{"formula": "m-HfO2", "case": "interstitial Ni atom, total spin moment of 1 μB in the -1 charge state and 0 μB in the -2 charge state", "xc": "r2SCAN", "remark": "one charge is never the lowest (negative U); the host also self-traps holes; such energies were too low in their lab check", "vertical emission energy if radiative (hole capture at charge -2) [eV]": 2.50}